Calculated properties

## (2×1) reconstruction of clean Si(001), band of the wag of PH2 bonded to Si (one mode per cell) at the reacting site after the step PH3(g) → PH2* + H* (at the two atoms of one dimer (bare Si and bare Ge)), 2.4 nm² per periodic cell
rev-vdW-DF2 results
remark: the product may have lower forms
harmonic wavenumber: 628 cm-1